DFT-PBEsol run on Ir2CoAl3 (P4/mmm), neutral missing iridium atom (v(Ir)), 24-atom supercell finished: density of states within about 0.4 eV of the Fermi level = 0.340 states/eV per atom, spin polarisation near the Fermi level = 8.05 %, net spin moment of the cell = 1.587 μB, largest spin moment on one atom = 0.428 μB
vdW-DF-cx run on MoPt5Cu4 (P4/mmm), (110) surface, 5.8 Å film finished: work function = 5.23 eV
DFT (r2SCAN) run on KCaSbI6 (11-20) (P312), film thickness 3.9 Å finished: surface energy = 0.17 J/m2
GW (G0W0@HSE06) run on Bi3O4Br (P4/mmm) finished: theoretical widest gap near the Fermi level = 1.866 eV, theoretical gap between filled and empty levels = 1.866 eV
DFT (LDA) run on Hf13Re2Te10 (P1), near configuration finished: density of states within about 0.4 eV of the Fermi level = 0.482 states/eV per atom
DFT (r2SCAN) run on Hf4RuRh3 (100) (I4/mmm), film thickness 6.8 Å finished: work function = 4.21 eV
r²SCAN+rVV10 run on Y2RhGa3 (P63/mmc), (10-10) surface, 9.4 Å film finished: density of states within about 0.2 eV of the Fermi level = 0.430 states/eV per atom
DFT-PBEsol run on BaCdOSe (P63mc), aluminum substitutional on cadmium (Al(Cd)), 1/8 substitution finished: substitution energy = -0.86 eV
PET-MAD-S 1.6 (machine-learned potential) run on TiPt5 (Cmmm) (remark: without LO-TO splitting) finished: highest zone-center phonon frequency = 239 cm-1
DFT-PBEsol run on CrCo3 (P4/mmm), neutral missing cobalt atom (v(Co)) (next to 8 Co and 4 Cr), 32-atom supercell finished: density of states within about 0.4 eV of the Fermi level = 1.379 states/eV per atom, spin polarisation near the Fermi level = -20.00 %, net spin moment of the cell = 24.37 μB, largest spin moment on one atom = 1.590 μB
hybrid DFT (HSE06) run on ScZrGa4 (Imm2), (010) surface, 13.1 Å film (remark: doubtful: it includes the strain energy of another functional's geometry) finished: surface energy = 1.65 J/m2
rev-vdW-DF2 run on LaRuSn (C2/m) finished: density of states within about 0.4 eV of the Fermi level = 0.527 states/eV per atom
MGGAC run on MgAlInTe4 (Ama2) finished: hole mass (harmonic mean over directions) = 0.542 m_e
SOGGA run on Fe4Ni (R-3m) (remark: doubtful: it includes the strain energy of another functional's geometry) finished: formation energy = 0.15 eV/atom
CAM-B3LYP run on ordered In0.125Ga0.875P0.25As0.75 (Cmm2) finished: theoretical widest gap near the Fermi level = 3.721 eV, theoretical gap between filled and empty levels = 3.721 eV
DFT-PBEsol run on SrCeI4 (100) (C2/c), film thickness 8.3 Å finished: net magnetic moment = 0.21 μB/atom
M11 run on Yb2O2S (P-3m1) (remark: 4f levels left out) finished: theoretical band gap = 8.67 eV
DFT (LDA) run on BaMgPt2In (I-4m2) finished: density of states within about 0.4 eV of the Fermi level = 0.469 states/eV per atom
DFT (r2SCAN) run on Mg5Au3 (I4/mcm), zinc substitutional on gold (Zn(Au)) (next to 10 Mg), 16.7% Zn doping (remark: doubtful) finished: density of states within about 0.4 eV of the Fermi level = 0.230 states/eV per atom
PBEsol+DMFT run on Mg2Ti3AlS8 (R-3m), neutral aluminum-on-titanium antisite defect (Al(Ti)), 28-atom supercell finished: largest lasting moment of a d shell in the paramagnet = 0.816 μB, largest instantaneous moment of a d shell = 1.546 μB
optB88-vdW run on CaAu2Zn2Ga2 (R-3m), Ag substituting for Au, 25% Ag finished: density of states within about 0.4 eV of the Fermi level = 0.374 states/eV per atom
hybrid DFT (HSE06) run on CaBiO2I (Cmcm) finished: volume = 21.8 Å³/atom
DFT (LDA) run on L12 Fe3Ga (Pm-3m), Hg substituting for Ga, 25% Hg finished: density of states within about 0.4 eV of the Fermi level = 0.920 states/eV per atom, spin polarisation near the Fermi level = -7.77 %, net spin moment of the cell = 25.93 μB, largest spin moment on one atom = 2.151 μB
DFT (r2SCAN) run on zircon-type YbVO4 (110), film thickness 4.9 Å (remark: doubtful: it includes the strain energy of another functional's geometry) finished: surface energy = 0.93 J/m2